Computed values

A substitutional Ge impurity at the Ga site in Ga<sub>2</sub>Mo<sub>2</sub>C (space group P6<sub>3</sub>/mmc) (1-in-16 replacement) was studied in HSE, where its density of states N(E) averaged over approximately E<sub>F</sub> ± 0.4 eV equals 0.288 states/eV per atom. Within r²SCAN+SOC, Ti<sub>6</sub>Hf<sub>2</sub>C<sub>5</sub> (space group Cm) is found to have a density of states N(E) averaged over approximately E<sub>F</sub> ± 0.4 eV of 0.460 states/eV per atom. Co2Ni3 (space group C2/m) was studied in WC, where its density of states N(E) averaged over approximately E<sub>F</sub> ± 0.4 eV equals 1.187 states/eV per atom, its spin polarization near the Fermi level equals -68.70 % and its max. atomic spin moment m<sub>s</sub> equals 1.700 Bohr magnetons. Within OFR2, a substitutional Se impurity at the S site in Pd<sub>3</sub>S<sub>4</sub> (space group Fd-3m) (1-in-32 replacement) is found to have a density of states N(E) averaged over approximately E<sub>F</sub> ± 0.4 eV of 0.449 states/eV per atom. A neutral native Si interstitial in Ag<sub>2</sub>YSi<sub>2</sub> (space group I4/mmm) (25-atom supercell) was studied in GGA-PBEsol, where its density of states N(E) averaged over approximately E<sub>F</sub> ± 0.4 eV equals 0.244 states/eV per atom. SnZn<sub>8</sub>Mg<sub>3</sub> (space group P3m1) was studied in vdW-DF3-opt1, where its density of states N(E) averaged over approximately E<sub>F</sub> ± 0.4 eV equals 0.298 states/eV per atom. Within r²SCAN+rVV10, a neutral In-on-Ti antisite (next to 4 In and 4 Ti) in Ti3In (space group Fm-3m) (32-atom cell) is found to have a density of states N(E) averaged over approximately E<sub>F</sub> ± 0.4 eV of 0.832 states/eV per atom, a spin polarization near the Fermi level of -17.13 % and a max. atomic spin moment m<sub>s</sub> of 1.585 Bohr magnetons. A substitutional Sb impurity at the Si site in ordered Ba<sub>0.5</sub>Ca<sub>0.5</sub>CuSi (space group P-3m1) (1-in-8 replacement) was studied in GGA-PBEsol (remark: doubtful), where its density of states N(E) averaged over approximately E<sub>F</sub> ± 0.4 eV equals 0.576 states/eV per atom. Within r²SCAN, a neutral La-on-Mg antisite in Mg3La4 (space group P2/m) (28-atom cell) is found to have a density of states N(E) averaged over approximately E<sub>F</sub> ± 0.4 eV of 1.235 states/eV per atom. A substitutional Be impurity at the In site in InPd<sub>3</sub> (space group Pm-3m) (1-in-8 replacement) was studied in r²SCAN+SOC, where its density of states N(E) averaged over approximately E<sub>F</sub> ± 0.4 eV equals 0.728 states/eV per atom. A substitutional Co impurity at the Ni site in Ga<sub>4</sub>Cu<sub>2</sub>NiSr (space group R-3m) (1-in-4 replacement) was studied in HSE, where its density of states N(E) averaged over approximately E<sub>F</sub> ± 0.4 eV equals 0.295 states/eV per atom. Within SCAN+rVV10, ZnTi<sub>4</sub>N<sub>2</sub> (space group Cmcm) is found to have a density of states N(E) averaged over approximately E<sub>F</sub> ± 0.4 eV of 0.432 states/eV per atom. A substitutional Pt impurity at the Hf site (12-fold site) in Hf<sub>5</sub>Te<sub>4</sub> (space group I4/m) (dopant: Pt, 4%) was studied in r²SCAN, where its density of states N(E) averaged over approximately E<sub>F</sub> ± 0.4 eV equals 0.536 states/eV per atom. Within r²SCAN+D3(BJ), a neutral vacant Se site (site 8 of 8) in ordered PtS<sub>0.2</sub>Se<sub>1.6</sub>Te<sub>0.2</sub> (space group P3m1) (45-atom supercell) is found to have a density of states N(E) averaged over approximately E<sub>F</sub> ± 0.4 eV of 0.234 states/eV per atom. A neutral vacant Pt site in Ag<sub>5</sub>Pt (space group P4/mmm) (24-atom supercell) was studied in r²SCAN+D3(BJ)-ATM, where its density of states N(E) averaged over approximately E<sub>F</sub> ± 0.4 eV equals 0.321 states/eV per atom. A substitutional As impurity at the Si site in NiRh<sub>4</sub>Si<sub>2</sub> (space group R-3m) (1-in-8 replacement) was studied in HSEsol, where its density of states N(E) averaged over approximately E<sub>F</sub> ± 0.4 eV equals 0.495 states/eV per atom. Within BEEF-vdW, a substitutional Ni impurity at the Cu site in CuIr<sub>2</sub>Ti (space group P4/mmm) (1-in-8 replacement) is found to have a density of states N(E) averaged over approximately E<sub>F</sub> ± 0.4 eV of 0.790 states/eV per atom. A substitutional Hf impurity at the Sc site in IrSc<sub>2</sub>Mg (space group Fm-3m) (1-in-16 replacement) was studied in HSE, where its density of states N(E) averaged over approximately E<sub>F</sub> ± 0.4 eV equals 0.538 states/eV per atom. A neutral Cr vacancy in Ta2CrB6 (space group P6/mmm) (36-atom cell) was studied in GGA-PBEsol, where its density of states N(E) averaged over approximately E<sub>F</sub> ± 0.4 eV equals 0.353 states/eV per atom and its spin polarization near the Fermi level equals 12.47 %. A neutral vacant Ge site (site 1 of 2) in La<sub>5</sub>Ge<sub>2</sub>Te (space group Fmmm) (32-atom supercell) was studied in HSE, where its density of states N(E) averaged over approximately E<sub>F</sub> ± 0.4 eV equals 0.948 states/eV per atom. Within HSE12, a neutral Al antisite on the Cu site in Al<sub>2</sub>Cu<sub>3</sub>Y (space group P6/mmm) (54-atom supercell) is found to have a density of states N(E) averaged over approximately E<sub>F</sub> ± 0.4 eV of 0.317 states/eV per atom. A neutral Ta vacancy in TaCo7 (space group Fm-3m) (32-atom cell) was studied in r²SCAN+rVV10, where its density of states N(E) averaged over approximately E<sub>F</sub> ± 0.4 eV equals 0.768 states/eV per atom, its spin polarization near the Fermi level equals -68.74 %, its net spin magnetic moment per cell equals 43.09 Bohr magnetons and its max. atomic spin moment m<sub>s</sub> equals 2.082 Bohr magnetons. A neutral W vacancy in WRh6Sn (space group P4/mmm) (32-atom cell) was studied in r²SCAN, where its density of states N(E) averaged over approximately E<sub>F</sub> ± 0.4 eV equals 0.819 states/eV per atom. As substituting for N (site 2 of 2) in Ta2N (space group P-31m) (1 in 9) was studied in HSE, where its density of states N(E) averaged over approximately E<sub>F</sub> ± 0.4 eV equals 0.302 states/eV per atom.